As measured, CrO3 (Ama2) has a band gap of 2.0 eV. According to r²SCAN, CrO3 [Ama2] has a calculated VBM–CBM gap of 2.40 eV. According to r²SCAN, tungsten nickel arsenide (W₂Ni₃As) [P6₃/mmc] has a K_0 of 276 GPa.